Simulation summary

Fe5Si in C2/m (spins ferromagnetic) was studied in OFR2, where its electronic DOS in a window of about ±0.2 eV centered on the Fermi energy equals 0.684 states/eV per atom, its spin polarization P close to the Fermi level equals 12.10 % and its largest on-site spin moment equals 2.300 Bohr magnetons. Li$_{2}$CaMgCl$_{6}$ in R3 was studied in SevenNet-l3i5 (machine-learned potential), where its frequency of the lowest Γ-point optical mode (negative values denote imaginary frequencies) equals 81.80 cm⁻¹. Within DFT-r2SCAN, EuCuBi in P63/mmc is found to have an E$_{form}$ of -0.64 eV/atom. 1T-vanadium diselenide was studied in r²SCAN+D3(BJ), where its cell volume per atom equals 20.3 Å³/atom. Within PET-OMat-S (machine-learned potential), Ru$_{7}$Co in Fm-3m ((001) in-plane biaxial strain of +0.8%) is found to have an energy relative to the unstrained structure of 2.189 meV per atom and a mean biaxial stress (tension positive) of 3.236 GPa. YSc$_{6}$InN$_{8}$ in C2/m ((001) in-plane biaxial strain of +2%) was studied in DFT-PBEsol, where its effective mass of electrons equals 0.26 m_e. RbAlP in C2/m (under uniaxial strain of -0.8% in the [010] direction) was studied in DD-r²SCANH, where its computed E$_{g}$ equals 1.48 eV. Within MS1, Fe$_{5}$Pt$_{3}$ in I-4m2 (at 3 GPa) is found to have an electronic DOS in a window of about ±0.2 eV centered on the Fermi energy of 0.646 states/eV per atom, a spin polarization P close to the Fermi level of -61.09 % and a largest on-site spin moment of 3.107 Bohr magnetons. Within DFT-PBEsol, Co2Ru2NiAg in Amm2 is found to have an electronic DOS in a window of about ±0.2 eV centered on the Fermi energy of 1.304 states/eV per atom, a spin polarization P close to the Fermi level of -21.77 % and a largest on-site spin moment of 1.350 Bohr magnetons. MgBeZn$_{2}$S$_{4}$ in I-42m was studied in DFT-r2SCAN, where its effective mass of electrons equals 0.27 m_e. Within PET-OMAD-S (machine-learned potential), Sc3Sb2Se in Immm is found to have a cell volume per atom of 22.8 Å³/atom. C6H3Cl2NO2 in P21/m (at 6 GPa) was studied in r²SCAN+D3(BJ) (remark: doubtful: two programs disagree under rVV10), where its effective mass of electrons equals 1.77 m_e. Within DFT-HSE06, a sheet of NbSe2Cl2 (+2% uniaxial strain in its plane, at right angles to a shortest lattice vector, other dimensions held) is found to have a computed E$_{g}$ of 2.11 eV. BaSrCo4O8 in P-3 (+3% uniaxial strain along [0001]) was studied in OFR2, where its net magnetization equals 0.00 μ_B/atom. Within HSE06+D3, C$_{2}$HgN$_{2}$O$_{2}$ in Cmce (at 1.5 GPa) is found to have a cell volume per atom of 14.7 Å³/atom. HfPdAg in I4mm was studied in rSCAN, where its electronic DOS in a window of about ±0.2 eV centered on the Fermi energy equals 0.341 states/eV per atom and its average Fermi velocity equals 5.705 10⁵ m/s. Within DFT-PBEsol, ZnAuSb in P63mc (+1.5% biaxial strain in the (0001) plane) is found to have a lattice parameter a of 4.377 Å, a cell parameter along the c axis of 7.836 Å, a ρ$_{calc}$ of 9.814 g/cm³, a mean nearest-neighbour (NN) spacing of 2.651 Å, a minimum first-shell coordination distance d$_{min}$ of Zn of 2.613 Å and a maximum first-shell bond length around zinc of 2.613 Å. Within PBEsol+D3, Cd6S2Se3Te in Pm (+1.6% uniaxial strain along [001], other dimensions held) is found to have a directional harmonic mean hole mass ⟨1/m$_{h}$*⟩⁻¹ of 0.175 m_e. A 2D sheet of GeSeTe (biaxial strain ε$_{∥}$ = +1%) was studied in HSE12s, where its electronic DOS in a window of about ±0.2 eV centered on the Fermi energy equals 0.340 states/eV per atom, its energy relative to the unstrained structure equals 0.731 meV per atom and its mean in-plane stress (σ$_{xx}$ + σ$_{yy}$)/2 (negative in compression) equals 0.717 N/m. Within rev-vdW-DF2, diniobium carbide (Nb$_{2}$C) in P-3m1 is found to have a frequency of the lowest Γ-point optical mode (negative values denote imaginary frequencies) of 153.1 cm⁻¹. AuAgCl$_{6}$ in P312 ((0001) in-plane biaxial strain of +2.25%) was studied in DFT-PBEsol (remark: doubtful: the gap is so narrow that the bands may be crossed or inverted), where its computed E$_{g}$ equals 0.04 eV. Within DFT-r2SCAN, CaTi$_{2}$O$_{4}$ in Cmcm (shear strain of +4.5% between the [100] and [001] directions) is found to have an electronic DOS in a window of about ±0.4 eV centered on the Fermi energy of 0.428 states/eV per atom, an energy relative to the unstrained structure of 6.888 meV per atom and a shear stress component of 4.534 GPa. Within DFT-r2SCAN, Fe4Co3PtB4 in Amm2 is found to have a net magnetization of 1.15 μ_B/atom. SnC6Si in Amm2 (-1% uniaxial strain along [010]) was studied in r²SCAN+rVV10, where its lattice parameter a equals 2.528 Å, its unit-cell edge length b equals 7.238 Å, its cell parameter along the c axis equals 13.67 Å, its ρ$_{calc}$ equals 2.905 g/cm³, its mean nearest-neighbour (NN) spacing equals 1.542 Å and its minimum first-shell coordination distance d$_{min}$ of Sn equals 2.213 Å.